{"compound": "SrMgGa4", "system": "thin (10-10)-oriented layer, ~12 Å thick, indexed on the ordered crystal's axes, outermost Ga replaced by In", "method": "DFT (PBEsol)", "work function [eV]": 4.10}
{"compound": "HfCu2In", "system": "thin (110)-oriented layer, thickness ~9 Å, Au replacing the outermost Cu atoms", "method": "DFT (r2SCAN)", "work function [eV]": 4.81}
{"compound": "Sr2Ag(100) surface", "space_group": "Pnma", "system": "8.8 Å slab", "method": "DFT (PBEsol)", "work function [eV]": 2.75}
{"compound": "Hf2ZrC2N(11-20) surface", "space_group": "P-3m1", "system": "8.1 Å slab", "method": "DFT (r2SCAN)", "work function [eV]": 3.28}
{"compound": "FeCo5Al4(110) surface", "space_group": "P4/mmm", "system": "4.0 Å slab", "method": "DFT (r2SCAN)", "remark": "doubtful", "work function [eV]": 4.54}
{"compound": "Mn3Si", "space_group": "Fm-3m", "system": "(110) surface, 7.9 Å film", "method": "DFT (PBEsol)", "work function [eV]": 4.86}
{"compound": "TiRh5Zn2(100) surface", "space_group": "I4/mmm", "system": "9.8 Å slab", "method": "HSE12", "work function [eV]": 4.84}
{"compound": "CaIrNiP2(100) surface", "space_group": "I-4m2", "system": "9.9 Å slab", "method": "optB88-vdW", "work function [eV]": 3.87}
{"compound": "BaSbAs(010) surface", "space_group": "P21/m", "system": "4.3 Å slab", "method": "r2SCAN+SOC", "work function [eV]": 3.85}
{"compound": "Y3AgZn2", "space_group": "P4/mmm", "system": "(110) surface, 10.0 Å film", "method": "r2SCAN+SOC", "work function [eV]": 3.47}
{"compound": "Mo2S2SeTe", "system": "Sb on the S site (Sb_S) (site 1 of 2) in a sheet, 1 in every 12 substituted", "method": "DFT-LDA", "remark": "doubtful", "work function [eV]": 5.19}
{"compound": "VCo3Ga2(110) surface", "space_group": "P4/mmm", "system": "5.7 Å slab", "method": "AM05", "work function [eV]": 4.41}
{"compound": "AuCu2Zn(110) surface", "space_group": "Pmm2", "system": "10.8 Å slab", "method": "HSE12s", "work function [eV]": 4.72}
{"compound": "Ru5RhPt2(11-20) surface", "space_group": "P3m1", "system": "6.8 Å slab", "method": "DFT (PBEsol)", "work function [eV]": 4.76}
{"compound": "MgScRhZn(110) surface", "space_group": "F-43m", "system": "11.3 Å slab", "method": "DFT (r2SCAN)", "work function [eV]": 3.89}
{"compound": "InGeTe", "space_group": "R-3m", "system": "nanosheet, 1 ML", "method": "rVV10", "remark": "doubtful", "work function [eV]": 5.22}
{"compound": "CoNiCuAl(110) surface", "space_group": "F-43m", "system": "6.0 Å slab", "method": "DFT (r2SCAN)", "remark": "doubtful", "work function [eV]": 4.73}
{"compound": "Pt2Pd3Cu", "space_group": "P4/mmm", "system": "(110) surface, 3.9 Å film", "method": "DFT (r2SCAN)", "work function [eV]": 5.31}
{"compound": "MgLaPd2", "space_group": "R-3m", "system": "(10-10) surface, 7.8 Å film", "method": "HISS", "work function [eV]": 3.02}
{"compound": "V2Pd3(100) surface", "space_group": "Cmcm", "system": "13.5 Å slab", "method": "MS-B86bl", "work function [eV]": 4.36}
{"compound": "GeGaSbSe", "system": "In on the Ge site (In_Ge) in a sheet, 1 in every 9 substituted", "method": "r2SCAN+D3(BJ)-ATM", "remark": "doubtful", "work function [eV]": 4.97}
{"compound": "ScAuCuGa(110) surface", "space_group": "F-43m", "system": "8.9 Å slab", "method": "DFT (r2SCAN)", "work function [eV]": 4.04}
{"compound": "SnAs", "system": "thin (10-10)-oriented layer, thickness ~10 Å, Sb replacing the outermost As atoms", "method": "hybrid DFT (HSE06)", "work function [eV]": 4.54}
{"compound": "Pd4Bi3", "space_group": "I4/mmm", "system": "(101) surface, 10.4 Å film", "method": "hybrid DFT (HSE06)", "work function [eV]": 4.28}
{"compound": "Mg2Pt3Al(010) surface", "space_group": "Cmmm", "system": "12.3 Å slab", "method": "v2-sregTM", "work function [eV]": 4.58}
{"compound": "BaMgZnGa2(100) surface", "space_group": "I-4m2", "system": "4.5 Å slab", "method": "v2-sregTM", "work function [eV]": 2.70}
{"compound": "Nb2Au(100) surface", "space_group": "P4/nmm", "system": "6.7 Å slab", "method": "DFT (r2SCAN)", "work function [eV]": 3.75}
{"compound": "TiMoReS6", "system": "neutral Mo antisite on the S site (Mo_S) (next to 1 Re and 2 Ti) in a sheet, 27 atoms/cell", "method": "TASK", "remark": "doubtful", "work function [eV]": 4.65}
{"compound": "TaWC2", "system": "thin (11-20)-oriented layer, thickness ~7 Å, Mo replacing the outermost Ta atoms", "method": "DFT (PBEsol)", "work function [eV]": 4.54}
{"compound": "SrIr4Ga2Ge4", "system": "thin (001)-oriented layer, thickness: approx. 9 Å, indexing: ordered cell", "method": "DFT (r2SCAN)", "work function [eV]": 4.93}
{"compound": "La3Bi2Te(010) surface", "space_group": "Immm", "system": "9.8 Å slab", "method": "r2SCAN+D3(BJ)-ATM+SOC", "work function [eV]": 3.05}
{"compound": "Sc2TiRu3Si3(010) surface", "space_group": "Amm2", "system": "17.4 Å slab", "method": "hybrid DFT (HSE06)", "work function [eV]": 3.89}